DFT results

a-TiO2 with a surface OH coverage of 4.1 per nm², full inhibitor layer of butylphosphonic acid (bound by BuPO3H2 + OH* → PC4H10O3* + H2O), supercell area 1.46 nm², surface density 3.4 molecules per nm²
functional: r2SCAN+rVV10
remark: one patch of a glass that a learned potential made
highest occupied state of the slab referenced to the vacuum level: -6.99 eV
E_CBM − E_vac of the slab: -3.87 eV

Si(111), with one H on each top Si atom, etch step (*Si)GeF3 + HCl(g) → *SiH + GeClF3(g) (HCl breaking the last Ge-Si back bond), 1.15 nm² cell
functional: r2SCAN+rVV10
remark: its k-points omit Γ, so the gap may be too wide
position of the slab's highest filled level prior to reaction, with the vacuum level set to zero: -5.98 eV
slab LUMO energy vs. vacuum before the reaction step: -4.55 eV
highest occupied eigenvalue of the reacted slab, referenced to the vacuum level, with no gas-phase products present: -5.05 eV

amorphous HfO2 with 6.7 OH per nm², after replacing 1.7 OH per nm² by Br, 1.20 nm² cell
functional: HSE06//r2SCAN+rVV10
remark: a rebuilt layer, which a real surface needn't reach; one patch of a glass that a learned potential made
E_VBM − E_vac of the slab: -7.09 eV
E_LUMO − E_vac of the slab: -2.14 eV

hydroxylated (101) face of α-cristobalite (SiO2) bearing 4.9 Q³ silanols per nm², etch step (*O)3Ti(OH) + HF(g) → (*O)3TiF + H2O(g) (HF replacing OH; Ti in place of the reacting Si atom), cell area 1.63 nm²
functional: r2SCAN+rVV10
position of the slab's highest filled level prior to reaction, with the vacuum level set to zero: -8.31 eV
slab LUMO energy vs. vacuum before the reaction step: -3.31 eV
highest occupied eigenvalue of the reacted slab, referenced to the vacuum level, with no gas-phase products present: -8.25 eV
E_LUMO of the reacted slab (E_vac = 0, any gas product removed): -3.29 eV